First-principles data

Ta5Pt in C2/m, no. 12 (+1.5% biaxial strain parallel to (100), zero out-of-plane strain) was studied in PBEsol, where its lowest optical phonon at the zone centre (negative if imaginary) equals 94.06 cm⁻¹. Within MACE-MPA-0 (machine-learned potential), MgHgSn2P4 in I-4, no. 82 (uniaxially strained by +0.8% along [001]) is found to have a lowest optical phonon at the zone centre (negative if imaginary) of 39.33 cm⁻¹. Within PBEsol, La2AgCu in P4/mmm, no. 123 is found to have a lowest optical phonon at the zone centre (negative if imaginary) of 68.32 cm⁻¹. Li2CrOBr5 in Cm was studied in PET-OMat-S (machine-learned potential), where its lowest optical phonon at the zone centre (negative if imaginary) equals 25.23 cm⁻¹. ZrV2N in P4/nmm, no. 129 was studied in SevenNet-l3i5 (machine-learned potential), where its lowest optical phonon at the zone centre (negative if imaginary) equals 72.67 cm⁻¹. Within PBEsol, Rb2CaCl2I2 in I4/mmm, no. 139 is found to have a lowest optical phonon at the zone centre (negative if imaginary) of 30.59 cm⁻¹, a mean electronic relative permittivity of 3.036, a long-wavelength refractive index (mean over directions) of 1.742 and a birefringence (extraordinary less ordinary index) of 0.041. CrB-type yttrium monosilicide (uniaxially strained by -4.5% along [010]) was studied in LDA, where its lowest optical phonon at the zone centre (negative if imaginary) equals 159.4 cm⁻¹. Mg2SrBr6 in P-62m, no. 189 was studied in PBEsol, where its lowest optical phonon at the zone centre (negative if imaginary) equals -170.7 cm⁻¹, its mean electronic relative permittivity equals 4.350, its long-wavelength refractive index (mean over directions) equals 2.086 and its birefringence (extraordinary less ordinary index) equals 0.031. Within r2SCAN, ScRh2NiB in P4/mmm, no. 123 is found to have a lowest optical phonon at the zone centre (negative if imaginary) of 102.8 cm⁻¹. Within PBEsol, Mg2Rh3In in Cmmm, no. 65 (uniaxially strained by -1.5% along [100]) is found to have a lowest optical phonon at the zone centre (negative if imaginary) of 84.69 cm⁻¹. γ''-NbNi3 in I4/mmm (+2% uniaxial strain along [001], other dimensions held) was studied in PBEsol, where its lowest optical phonon at the zone centre (negative if imaginary) equals 169.8 cm⁻¹. Ga2AlAsSb2 in P3m1, no. 156 was studied in r2SCAN, where its lowest optical phonon at the zone centre (negative if imaginary) equals 47.37 cm⁻¹.